| Crystal | Space group | System | Theory | ρ₀λ product (constant mean free path approximation) [×10⁻¹⁶ Ω m²] |
|---|---|---|---|---|
| Y3Ni6Al2 | Im-3m | r2SCAN structure | r2SCAN + SOC | 27.0 |
| Heusler SnNi2Lu | Fm-3m | geometry optimized at the r²SCAN level | PBEsol | 12.1 |